| Compound | Symmetry | System | Theory | Remark | Result |
|---|---|---|---|---|---|
| ordered Cs₀.₅Rb₀.₅Cl | P4/mmm | - | HSE06 | - | calculated lowest direct bandgap 6.443 eV |
| TiMoCo₄ | R-3m | - | PBEsol | - | calculated bandgap 0.0 eV |
| InGa₂Al₂As₅ | Cm | (001) biaxial strain, ε_∥ = +2%, ε_⊥ = 0 | r2SCAN | - | directional harmonic mean hole mass ⟨1/m_h*⟩⁻¹ 0.156 m_0; E_strained − E_unstrained 9.300 meV per atom; ⟨σ_∥⟩ (tension positive) 3.054 GPa |
| TlGaPAs | P3m1 | under uniaxial strain of +2% in the [0001] direction | PBEsol+D3(BJ) | doubtful | DOS within ~0.2 eV of E_F 0.053 states/eV per atom |